DFT results

monoclinic Sn<sub>4</sub>Ni<sub>4</sub>CuAg<sub>7</sub> (space group Pm, no. 6), (010)-plane biaxial strain: +1%
functional: GGA-PBE
D(E) averaged from about 0.4 eV below to about 0.4 eV above E<sub>F</sub>: 0.449 states/eV per atom
total energy per atom referenced to zero strain: 1.056 meV/atom
average of the two in-plane principal stresses (tension taken as positive): 0.976 GPa